r2SCAN+D3(BJ) run on hexagonal La2O3, S_O (6-fold site), 1 in 18 finished: calculated width of the largest electronic gap close to E_F = 4.038 eV, calculated gap between the highest occupied and lowest unoccupied levels = 4.038 eV; vs experimental value: undoped La2O3 (P-3m1): band gap = 5.4 eV
MGGAC run on ordered Ga0.2Al0.8P0.4As0.6 (space group R3m, rhombohedral), As_Ga^{0}, 70-atom cell finished: calculated width of the largest electronic gap close to E_F = 1.309 eV, calculated gap between the highest occupied and lowest unoccupied levels = 0.717 eV